Calculated properties

We ran HSE06 on r2SCAN geometries on an In atom (bonded to 5 O; 3.60 Å from the defect) at an O vacancy (charge 0; the missing O was bonded to 2 Ga and 1 Zn; nearest metals Ga at 2.1 Å, Ga at 2.4 Å, Zn at 2.6 Å, In at 3.6 Å and In at 3.6 Å) in InGaZnO4 (amorphous, low density, 4.75 g/cm³) (remark: such values missed their lab check, which had only other elements; a learned potential made the glass) and found that its quadrupole coupling C_Q of ¹¹⁵In is 301 MHz.